Computed values

Crystal	Symmetry	experiment	Theory	Remark	Result
wurtzite gallium(III) arsenide	-	GaAs (F-43m): Poisson's ratio = 0.24, longitudinal speed of sound = 5.24 km/s, transverse speed of sound = 3.35 km/s (single crystal, 300 K, piezoelectrically active shear mode); GaAs (zincblende, F-43m): Debye temperature = 344 K (300 K)	PET-MAD-S 1.6 (machine-learned potential)	-	C44 33.25 GPa; Poisson's ratio from the Hill-averaged bulk and shear moduli 0.238; longitudinal sound velocity vl (polycrystalline) 4.720 km s⁻¹; vt (polycrystal) 2.766 km s⁻¹; θD from elastic constants 321.8 K
YGeS	I4/mmm	-	PET-OMat-S (machine-learned potential)	-	C44 38.29 GPa; Poisson's ratio from the Hill-averaged bulk and shear moduli 0.221; longitudinal sound velocity vl (polycrystalline) 5.245 km s⁻¹; vt (polycrystal) 3.139 km s⁻¹; θD from elastic constants 374.1 K
Cd2SSe	I-42d, No. 122	-	HSE06	-	C44 25.55 GPa; Poisson's ratio from the Hill-averaged bulk and shear moduli 0.357; longitudinal sound velocity vl (polycrystalline) 3.915 km s⁻¹; vt (polycrystal) 1.846 km s⁻¹; θD from elastic constants 205.6 K
Ca2AgAuAs2	P-6m2, No. 187	-	PET-MAD-S 1.6 (machine-learned potential)	-	C44 24.06 GPa; Poisson's ratio from the Hill-averaged bulk and shear moduli 0.286; longitudinal sound velocity vl (polycrystalline) 3.909 km s⁻¹; vt (polycrystal) 2.139 km s⁻¹; θD from elastic constants 251.9 K
Rh8Al	I4/mmm, No. 139	-	PET-OMAD-S (machine-learned potential)	-	C44 172.5 GPa; Poisson's ratio from the Hill-averaged bulk and shear moduli 0.262; longitudinal sound velocity vl (polycrystalline) 6.179 km s⁻¹; vt (polycrystal) 3.508 km s⁻¹; θD from elastic constants 487.8 K
IrRh4	R-3m, No. 166	-	PET-OMAD-S (machine-learned potential)	-	C44 178.4 GPa; Poisson's ratio from the Hill-averaged bulk and shear moduli 0.230; longitudinal sound velocity vl (polycrystalline) 6.135 km s⁻¹; vt (polycrystal) 3.634 km s⁻¹; θD from elastic constants 502.0 K
Bi2SbTe	R-3m	-	PET-MAD-S 1.6 (machine-learned potential)	doubtful: it relaxed to a cell whose proportions differ from the given one's by over 8%	C44 37.86 GPa; Poisson's ratio from the Hill-averaged bulk and shear moduli 0.341; longitudinal sound velocity vl (polycrystalline) 3.156 km s⁻¹; vt (polycrystal) 1.552 km s⁻¹; θD from elastic constants 162.3 K
Ag2MnSiS4	I-42m, No. 121	-	HSE06	-	C44 23.61 GPa; maximum atom-resolved spin moment 4.509 μ_B; Poisson's ratio from the Hill-averaged bulk and shear moduli 0.357; longitudinal sound velocity vl (polycrystalline) 4.608 km s⁻¹; vt (polycrystal) 2.175 km s⁻¹; θD from elastic constants 260.9 K
SrFeCoSi2	I-4m2, No. 119	-	PET-OMat-S (machine-learned potential)	-	C44 67.55 GPa; Poisson's ratio from the Hill-averaged bulk and shear moduli 0.170; longitudinal sound velocity vl (polycrystalline) 5.527 km s⁻¹; vt (polycrystal) 3.486 km s⁻¹; θD from elastic constants 445.0 K
ZrIrNiAl	F-43m	-	PBEsol	-	C44 68.11 GPa; Poisson's ratio from the Hill-averaged bulk and shear moduli 0.402; longitudinal sound velocity vl (polycrystalline) 4.923 km s⁻¹; vt (polycrystal) 1.994 km s⁻¹; θD from elastic constants 273.1 K
Ba5Mg4Ga	P4/mmm	-	PET-OMAD-S (machine-learned potential)	-	C44 17.03 GPa; Poisson's ratio from the Hill-averaged bulk and shear moduli 0.266; longitudinal sound velocity vl (polycrystalline) 2.894 km s⁻¹; vt (polycrystal) 1.634 km s⁻¹; θD from elastic constants 161.6 K
Sc2Fe3Cu	P63/mmc	-	MACE-MPA-0 (machine-learned potential)	-	C44 45.86 GPa; Poisson's ratio from the Hill-averaged bulk and shear moduli 0.305; longitudinal sound velocity vl (polycrystalline) 5.534 km s⁻¹; vt (polycrystal) 2.930 km s⁻¹; θD from elastic constants 399.9 K
sodium cyanamide (Na2CN2)	C2/m, No. 12	-	SevenNet-0 (machine-learned potential)	doubtful	C44 10.09 GPa; Poisson's ratio from the Hill-averaged bulk and shear moduli 0.300; longitudinal sound velocity vl (polycrystalline) 5.747 km s⁻¹; vt (polycrystal) 3.074 km s⁻¹; θD from elastic constants 429.0 K
Y2SSeH2	P-3m1, No. 164	-	PET-OMAD-S (machine-learned potential)	-	C44 75.65 GPa; Poisson's ratio from the Hill-averaged bulk and shear moduli 0.145; longitudinal sound velocity vl (polycrystalline) 6.095 km s⁻¹; vt (polycrystal) 3.928 km s⁻¹; θD from elastic constants 516.7 K
Ag4GeSb3Te8	R-3m	-	MACE-MPA-0 (machine-learned potential)	-	C44 17.34 GPa; Poisson's ratio from the Hill-averaged bulk and shear moduli 0.334
Ca2BiS	R-3m	-	PET-OMat-S (machine-learned potential)	-	C44 32.50 GPa; Poisson's ratio from the Hill-averaged bulk and shear moduli 0.272; longitudinal sound velocity vl (polycrystalline) 3.931 km s⁻¹; vt (polycrystal) 2.200 km s⁻¹; θD from elastic constants 239.5 K